Simulation summary

r²SCAN+rVV10 predicts that complex of Ru_W and a nearby H adatom in unsupported monolayer 2H-WS₂ (remark: a lower bound, as the guest's own compounds aren't counted; not checked against measurements) has a defect formation energy (DFE) at q = 0, W-rich, with Ru relative to hcp Ru and H relative to H₂ gas of 3.10 eV and a defect formation energy (DFE) at q = 0, S-rich, with Ru relative to hcp Ru and H relative to H₂ gas of 0.55 eV.

r²SCAN+rVV10 gives interstitial Fe inside the layer in free-standing monolayer InSe (remark: the same atoms are lower as another defect; not checked against measurements) a neutral defect formation energy referenced to bcc Fe of 2.27 eV.